First-principles data

Compound, System, Theory, Remark, Result
amorphous SiO2 with 4.1 OH per nm², "band of the symmetric C-H stretch of CH2 bonded to C and N (mixed with the symmetric C-H stretch of CH3 bonded to N; 2 modes per cell) at the reacting site before the step O-H* + O-Hf(NEtMe)3* → (O)2Hf(NEtMe)2* + HNEtMe (earlier: Hf(NEtMe)4 binds at O-H and loses NEtMe as HNEtMe), 1.5 nm² cell", DFT (PBEsol), "not checked against measurements; one small patch, and a learned potential made the glass; rough, from few k-points", "absolute IR intensity A per cell (E ∥ surface, both directions summed) 140 km/mol"
(0001) face of beta-Si₃N₄ carrying 6.0 NH₂ sites and 6.0 NH sites per nm², "band of the antisymmetric N-H stretch of weakly hydrogen-bonded NH2 bonded to Si (4 modes per cell) at the reacting site before the step N-MoF5* + NH3 → N-MoF4(NH2)* + HF (earlier: MoF6 binds at N-H and loses F as HF; one surface proton had also moved), 1.5 nm² cell", r2SCAN+rVV10, not checked against measurements, infrared intensity per cell for polarization perpendicular to the surface 14 km/mol
AlN(0001) with 0.75 ML NH₂ and 0.25 ML NH₃ on the top-layer Al atoms, "band of the N-H stretch of hydrogen-bonded NH3 bonded to Al (the higher in wavenumber of 2 such; 3 modes per cell), 1.0 nm² cell", DFT (PBEsol), not checked against measurements; the slab has an unscreened polarization field, infrared intensity per cell for polarization perpendicular to the surface 0.5 km/mol
bare Si(001) slab with the (2×1) reconstruction, "band of the symmetric Si-H stretch of SiH3 bonded to Ge (one mode per cell) at the reacting site after the step SiH4(g) → SiH3* + H* (at neighbouring atoms of two dimers in one row (bare Ge and bare Ge)), 2.4 nm² cell", rev-vdW-DF2, not checked against measurements; the product may have lower forms, infrared intensity per cell for polarization perpendicular to the surface 17 km/mol